DFT results

ScRh contact to O-terminated diamond(001) / r2SCAN with HSE06 band edges (remark: this method failed its lab check) / barrier height Φ_Bn: 3.75 eV / barrier height Φ_Bp: 1.54 eV
Ir contact to ZnO(10-10) / r2SCAN with HSE06 band edges (remark: this method failed its lab check) / barrier height Φ_Bn: 0.44 eV / barrier height Φ_Bp: 2.06 eV [experiment: Ir on ZnO: Schottky barrier for electrons 0.64 eV ((000-1) face, low-defect crystal, remote oxygen plasma, air-exposed, ideality factor 1.36, I-V)]
amorphous ErScO3 on GaN / r2SCAN with hybrid band edges (remark: a learned potential made the glass; this method failed a lab check: barrier for electrons; 4f levels left out) / ΔE_c (ErScO3 minus GaN): 1.362 eV
Pt contact to GaN(000-1) / r2SCAN with HSE06 band edges (remark: this method failed its lab check) / barrier height Φ_Bn: 0.88 eV / barrier height Φ_Bp: 2.28 eV [experiment: Pt on GaN: Schottky barrier for electrons 1.1 eV (2e+17 carriers per cm³, n-type), Schottky barrier for holes 1.4 eV (p-type, chemically cleaned, air-exposed, SXPS)]
a-Sc0.9Si0.1O1.55/GaN / r2SCAN with hybrid band edges (remark: a learned potential made the glass; this method failed a lab check: barrier for electrons) / ΔE_c (Sc0.9Si0.1O1.55 minus GaN): 2.095 eV
Tb contact to InGaP2(110) / r2SCAN with HSE06 band edges (remark: this method failed a lab check: a barrier's change between two contacts on one III–V crystal; this method failed a lab check: a barrier's change between two nitrides or other such compounds on Si or Ge; 4f levels left out) / barrier height Φ_Bn: 0.72 eV / barrier height Φ_Bp: 1.01 eV
TaC(100)–1L ZrNCl interface / r2SCAN+rVV10 with HSE06 band edges (remark: this method failed a lab check: a barrier's change between two contacts, against spectra) / barrier height Φ_Bn: 0.032 eV / barrier height Φ_Bp: 2.849 eV
Cr(110) on Pb-ended PbTiO3(100) (tetragonal perovskite structure) / r2SCAN+rVV10 with HSE06 band edges (remark: the interface didn't stay intact) / barrier height Φ_Bn: 0.49 eV